Simulation summary

Na₂MgZrSe₄ (space group P2/m, No. 10) was studied in r2SCAN shifted to the HSE06 gap, where its long-wavelength refractive index equals 2.59, its high-frequency dielectric constant ε∞ equals 6.72, its index of refraction at 589 nm equals 2.79, its optical anisotropy Δn in the long-wavelength limit equals 0.280, its optical anisotropy Δn (589 nm) equals 0.416 and its threshold energy for direct absorption of 1 per micrometer equals 1.54 eV.
Within r2SCAN, HfRh₄Zn₃ (space group P4/mmm, No. 123) is found to have a N(EF) including spin-orbit coupling of 0.33 per eV per atom and a cohesive energy per atom with spin-orbit coupling (SOC) of 4.64 eV atom⁻¹.
YBi3O4Cl4 (space group Pmm2) was studied in r2SCAN+rVV10 shifted to the HSE06 gap, where its threshold energy for direct absorption of 1 per micrometer equals 4.23 eV, its computed offset of the absorption onset above the band gap equals 0.41 eV, its threshold energy for direct absorption of 10 per micrometer equals 5.20 eV, its α_dir(589 nm) equals 0.00 per μm and its photovoltaic efficiency limit of a 0.5 μm film from direct optical transitions equals 0.0 %.
Li₂SeO₃ (space group P-1, No. 2) was studied in r2SCAN+rVV10, where its elastic stiffness C11 equals 47.6 GPa, its elastic stiffness C12 equals 37.0 GPa, its elastic stiffness C13 equals 10.5 GPa, its elastic stiffness C22 equals 130 GPa, its elastic stiffness C23 equals 16.1 GPa and its elastic stiffness C33 equals 34.7 GPa.
Within r2SCAN, Nb₃NiAl₃Ge₂ (space group P-62m, No. 189) is found to have a ΔEf of -0.4 eV atom⁻¹.
PdSiF₆ (space group R-3, No. 148) was studied in r2SCAN, where its m*_DOS (electrons) equals 17 mₑ, its CB effective density of states at room temperature equals 1.7e+21 per cm³, its energy separation to the next conduction band of the same spin equals 0.01 eV, its absolute energy difference between the majority- and minority-spin conduction band edges equals 3.36 eV, its hole effective mass mp* equals 18 mₑ and its mdh* equals 18 mₑ.
Ca₂GaBiP (space group P2₁/m, No. 11) was studied in r2SCAN+rVV10, where its EFG tensor eigenvalue Vzz for Ga equals -6.86 ×10²¹ V/m², its Ga quadrupolar asymmetry parameter ηQ equals 0.32, its magnitude of CQ(Ga) equals 28.4 MHz, its frequency of the uppermost Ga NQR line equals 14.4 MHz, its EFG tensor eigenvalue Vzz for Bi equals -37.6 ×10²¹ V/m² and its Bi quadrupolar asymmetry parameter ηQ equals 0.11.
Within r2SCAN+rVV10, C14H10ClNO2 (space group P-1) is found to have a conduction-band effective mass of 6.80 mₑ.
Within r2SCAN+U, K₄PdPu₃O₁₂ (space group Im-3m, No. 229) is found to have a minimum plutonium–oxygen bond distance d_min of 1.96 Å, a minimum palladium–oxygen bond distance d_min of 2.24 Å and a minimum potassium–oxygen bond distance d_min of 2.97 Å.
Within HSE06, Ag₂BAsS₄ (space group Pmn2₁, No. 31) is found to have a computed lowest direct bandgap of 2.05 eV and a computed SOC-corrected band gap of 1.94 eV.
KVCl₃ (space group P6₃/mmc, No. 194) was studied in r2SCAN+U+rVV10, where its average volume per atom equals 24 Å³/atom.
Y₂Ir₅B₂ (space group R-3m, No. 166) was studied in r2SCAN, where its average QTAIM atomic volume of Y equals 14.0 Å3, its average QTAIM atomic volume of Ir equals 18.7 Å3 and its average QTAIM atomic volume of B equals 6.5 Å3.
LaRh2Si2 (space group I4/mmm) was studied in r2SCAN, where its ε′(633 nm) equals 1.6 and its Im(ε) at 633 nm equals 15.
Ba₃Pt₇Al₂ (space group R-3m, No. 166) was studied in r2SCAN, where its width of the hyperbolic region equals 0.00 eV and its average interband contribution to Im(ε) in the 800–2500 nm range equals 37.
KO₄H₄F (space group Pbca, No. 61) was studied in r2SCAN + SOC, where its spin splitting of the valence band equals 0.00 meV, its linear spin-splitting coefficient for holes equals 0.00 eV Å, its conduction-band spin splitting equals 0.00 meV and its conduction band spin splitting parameter αc equals 0.00 eV Å.
Ra₃CaTa₂O₉ (space group P-3m1, No. 164) was studied in r2SCAN, where its average QTAIM atomic volume of Ra equals 25.1 Å3, its average QTAIM atomic volume of Ca equals 11.0 Å3, its average QTAIM atomic volume of Ta equals 9.1 Å3 and its average QTAIM atomic volume of O equals 13.7 Å3.